Simulation summary

## Sc₃Rh₂Au [P4/mmm]
r²SCAN results
closest Sc–Rh contact distance: 2.78 angstrom
closest Sc–Au contact distance: 2.93 angstrom

## TiMnRu₂ [P4/mmm]
r²SCAN results
partial DOS of Ti 3d states at EF per eV and Ti atom: 0.33
partial DOS of Mn 3d states at EF per eV and Mn atom: 0.29
partial DOS of Ru 4d states at EF per eV and Ru atom: 0.44

## SrZnAs₂ [I4/mmm]
r²SCAN results
remark: metallic, and in good metals electrons carry most of the heat
ratio of bulk modulus to shear modulus: 1.48
longitudinal sound velocity: 4.36 km s⁻¹
transverse elastic wave velocity vt: 2.60 km s⁻¹
mean acoustic wave velocity: 2.88 km s⁻¹
Debye characteristic temperature: 302 K
theoretical minimum κL: 0.66 W/(m K)

## RbLiNpSe₃ [Cmcm]
HSE06 results
calculated energy gap: 2.0 eV

## Ca₂InBi₃ [C2/c]
r²SCAN+rVV10 results
plasma frequency: 3.57 eV
√⟨v_F²⟩: 5.80 ×10⁵ m/s
λ × ρ0: 25.4 ×10⁻¹⁶ Ω m²
smallest principal plasma frequency: 2.41 eV
maximum plasma frequency: 4.43 eV
resistivity–mean free path product along the best axis: 19.1 ×10⁻¹⁶ Ω m²

## Y6Bi2As3Te [C2/m]
r²SCAN+rVV10 results
Fermi-level density of states: 0.20 per eV per atom

## BaY₂Pt₉ [R3̄m]
r²SCAN results
imaginary part of the dielectric constant due to interband transitions at 0.5 eV: 61
imaginary part of the dielectric constant due to interband transitions at 0.75 eV: 50
imaginary part of the dielectric constant due to interband transitions at 1 eV: 37
imaginary part of the dielectric constant due to interband transitions at 1.25 eV: 37
imaginary part of the dielectric constant due to interband transitions at 1.5 eV: 34
imaginary part of the dielectric constant due to interband transitions at 2 eV: 25

## PbY₂O₂ [I4/mmm]
r²SCAN results
occupation n_6s per Pb atom: 1.7
occupied Pb 6s band center relative to the Fermi level: -8.08 eV
occupation n_6p per Pb atom: 2.9
occupied Pb 6p band center relative to the Fermi level: -1.19 eV
occupation n_4d per Y atom: 1.4
occupied Y 4d band center relative to the Fermi level: -4.16 eV

## BiSb₄S₈ [F4̄3m]
r²SCAN+rVV10 results
ρ: 4.35 g/cc

## BaWN₃ [P1]
r²SCAN results
electron density-of-states effective mass: 2.0 m_0
Nc at room temperature: 6.8e+19 cm⁻³
E_CB2 − E_CB1: 0.34 eV
hole mass: 1.4 m_0
hole DOS mass mdh: 2.0 m_0
effective DOS Nv (T = 300 K): 7.3e+19 cm⁻³

## Na4PuO4(OH)3·2H2O [P-1]
r²SCAN results
elastic modulus c45: 0.4 GPa
elastic modulus c46: 0.2 GPa
elastic modulus c56: -3.4 GPa

## YCrSeO6 [P-31c]
r²SCAN+U results
bulk modulus K: 171 GPa

## La₃Ta₂O₂N₅ [I4/mmm]
HSE06 results
calculated minimum direct energy gap: 1.42 eV
calculated band gap including spin-orbit coupling: 1.25 eV
calculated Eg^dir (with SOC): 1.27 eV

## LiB₅O₇(OH)₂ [P2₁/c]
r²SCAN results
avg. Bader charge (Li): 0.91 e
avg. Bader charge (H): 0.65 e
avg. Bader charge (B): 2.43 e
avg. Bader charge (O): -1.60 e

## K₂UI₂Br₄ [C2/m]
r²SCAN+U shifted to the HSE06 gap results
long-wavelength refractive index: 1.81
optical dielectric constant: 3.27
589 nm refractive index: 1.86
long-wavelength Δn: 0.049
birefringence at 589 nm: 0.064
Abbe number Vd: 18

## Ba₃ScTi₂O₉ [P3̄m1]
r²SCAN results
imaginary part of the dielectric constant due to interband transitions at 3 eV: 0.15
imaginary part of the dielectric constant due to interband transitions at 5 eV: 4.8

## Y2ScZrO [P4/mmm]
r²SCAN results
real dielectric function ε1(633 nm): -1.4
imaginary part of the relative permittivity at 633 nm: 15

## Y₄AgZn₃ [P4/mmm]
r²SCAN results
avg. Bader vol. (Y): 17.5 Å^3
avg. Bader vol. (Ag): 30.3 Å^3
avg. Bader vol. (Zn): 27.7 Å^3

## Ca₂Ir₃Ga₉ [C2/c]
r²SCAN results
DOS at EF with SOC: 0.33 per eV per atom

## Ca4CuZn3 [Pmm2]
r²SCAN results
remark: metallic, and in good metals electrons carry most of the heat
ratio of bulk modulus to shear modulus: 2.27
longitudinal sound velocity: 4.08 km s⁻¹
transverse elastic wave velocity vt: 2.15 km s⁻¹
mean acoustic wave velocity: 2.40 km s⁻¹
Debye characteristic temperature: 243 K
theoretical minimum κL: 0.54 W/(m K)

## Sr₃MgZn₃ [Cmcm]
r²SCAN results
avg. Bader charge (Sr): 1.23 e
avg. Bader charge (Mg): 0.62 e
avg. Bader charge (Zn): -1.43 e

## RbNp₂F₇ [Cmmm]
r²SCAN shifted to the HSE06 gap results
long-wavelength refractive index: 1.53
optical dielectric constant: 2.34
589 nm refractive index: 1.55
long-wavelength Δn: 0.015
birefringence at 589 nm: 0.026
Abbe number Vd: 27

## Rb₂ThUN₄ [P2/m]
r²SCAN results
electric field gradient (EFG) Vzz at thorium nuclei: 79.5 ×10²¹ V/m²
EFG asymmetry (Th): 0.48
magnitude of e²qQ/h at the Th site: 5975 MHz
frequency of the uppermost Th NQR line: 1721 MHz
electric field gradient (EFG) Vzz at uranium nuclei: 73.5 ×10²¹ V/m²
EFG asymmetry (U): 0.37

## CaAg₄In₆ [I4̄2m]
r²SCAN results
reflectance at a wavelength of 450 nm: 72 %
reflectance at a wavelength of 550 nm: 72 %
reflectance at a wavelength of 633 nm: 74 %
reflectance at a wavelength of 650 nm: 75 %